CaFeOS [P21], +2.4% biaxial strain in the (100) plane
functional: HSE06 hybrid DFT
remark: doubtful: a label or description may not fit the structure that was computed
ε$_{⊥}$ (normal to the (100) plane): -1.613 %

GePt$_{3}$Si$_{2}$TiZr$_{2}$ [Imm2], +0.75% shear, axes [010] and [001]
functional: DFT (PBEsol)
ΔE vs. the undeformed cell: 0.259 meV per atom
shear component of the stress tensor: 0.609 GPa